First-principles data

formula  symmetry  case  method  remark  defect formation energy [eV]
La2YLuO6  P2_1/c, monoclinic  point defect Lu_Y (q = 0), relative to the pure elements, supercell of 40 atoms  DFT-r2SCAN  -  -0.08
CsGeBrI2  P1, triclinic  point defect V_Cs (q = 0), relative to the pure elements, supercell of 30 atoms  MACE-MPA-0 (machine-learned potential)  -  3.14
CaB12Sn  Fm-3m, cubic  point defect Sn_i (q = 0), relative to the pure elements, supercell of 56 atoms  DFT-HSE06  doubtful: it includes the strain energy of another functional's geometry  5.99
MnAu9Ag2  P4/mmm, tetragonal  point defect Au_Ag (q = 0), relative to the pure elements, supercell of 24 atoms  DFT-r2SCAN  not the ground state  0.22
Hf2CN  R3m, rhombohedral  point defect V_N (q = 0), relative to the pure elements, supercell of 28 atoms  DFT-PBEsol  -  4.28
Ca3MnNiO6  R-3c  neutral Ni vacancy, 44-atom cell, from the pure elements  DFT-PBEsol  not the ground state  1.28
Mg4Rh2PtAu  R-3m  neutral Pt vacancy, 32-atom cell, from the pure elements  DFT-PBEsol  -  2.06
Mg3Pd2AuGa3  P-62m  neutral Ga vacancy, 27-atom cell, from the pure elements  SevenNet-0 (machine-learned potential)  -  0.89
ordered Mg0.375Cd0.25Zn0.375S  Pm, monoclinic  point defect V_Zn (q = 0) (site 2 of 3), relative to the pure elements, supercell of 32 atoms  r2SCAN+D4  doubtful: the cell, or its vacuum, may be too small for this result  3.99
Au3GaAl2  P2_1/m, monoclinic  point defect V_Au (q = 0) (next to 3 Al, 3 Au and 3 Ga), relative to the pure elements, supercell of 24 atoms  DFT-HSE06  doubtful: it includes the strain energy of another functional's geometry  1.09
K2NaCoN6O12  Fm-3  neutral H interstitial, 44-atom cell, from the pure elements  optB88-vdW  doubtful: it includes the strain energy of another functional's geometry  0.66
WTi2VC4  R-3m, rhombohedral  neutral vanadium antisite on the W site, relative to the pure elements, supercell of 32 atoms  DFT (LDA)  doubtful: it includes the strain energy of another functional's geometry  -0.88
ordered Cd0.4Hg0.6S0.6Se0.4  Imm2, orthorhombic  point defect V_Hg (q = 0) (site 3 of 3), relative to the pure elements, supercell of 30 atoms  r2SCAN+rVV10  -  2.68
SrCu2GeS4  P3_221, trigonal  point defect S_Cu (q = 0), relative to the pure elements, supercell of 24 atoms  DFT (LDA)  -  1.19
Cr2FePt9  P4/mmm, tetragonal  point defect V_Fe (q = 0), relative to the pure elements, supercell of 48 atoms  DFT-PBEsol  -  1.13
NbRhCo4  F-43m, cubic  point defect H_i (q = 0), relative to the pure elements, supercell of 24 atoms  DFT-HSE06  doubtful: it includes the strain energy of another functional's geometry  -0.23
ordered Hf0.25Ti0.75Ge0.5Si1.5  C2, monoclinic  point defect V_Si (q = 0) (next to 4 Ge, 1 Hf, 5 Si and 4 Ti), relative to the pure elements, supercell of 36 atoms  DFT-r2SCAN  -  2.23
LaFeAl11  P-1  neutral Al vacancy (next to 12 Al, 1 Fe and 1 La), 26-atom cell, from the pure elements  r2SCAN-L  doubtful: it includes the strain energy of another functional's geometry  0.89
MgPd14In  P4/mmm, tetragonal  point defect O_i (q = 0), relative to the pure elements, supercell of 32 atoms  DFT-HSE06  doubtful: it includes the strain energy of another functional's geometry  1.02
Ga8P5As3  R3m  neutral Ga-on-P antisite (site 2 of 5), 48-atom cell, from the pure elements  DFT-HSE06  doubtful: it includes the strain energy of another functional's geometry  3.11
SrHfO3  R-3c  neutral Hf-on-Sr antisite, 40-atom cell, from the pure elements  PET-OMat-S (machine-learned potential)  -  4.56
Ca3MgO4  Pmmm, orthorhombic  point defect Mg_i (q = 0), relative to the pure elements, supercell of 32 atoms  LAK  doubtful: it includes the strain energy of another functional's geometry  5.73
La3Co2Sn7  P2/m, monoclinic  point defect Sn_Co (q = 0), relative to the pure elements, supercell of 24 atoms  DFT (LDA)  doubtful: it includes the strain energy of another functional's geometry  1.15
WMo2Te6  P-6m2, hexagonal  point defect V_Te (q = 0) (site 1 of 3), relative to the pure elements, supercell of 36 atoms  DFT-HSE06  doubtful: it includes the strain energy of another functional's geometry  3.08